Calculated properties

| Compound | Case | Theory | Remark | Adsorption energy (negative if bound) [eV] |
|---|---|---|---|---|
| SiF₄ on unpassivated, bare Ti(0001) | coverage 0.84 × 10¹⁴ cm⁻², molecular state | r²SCAN+rVV10 | this method missed its lab check; the slab's magnetism is unchecked; the slab's magnetism is probably much exaggerated; at best metastable, as a reacted form is lower in r2SCAN+rVV10 | -1.21 |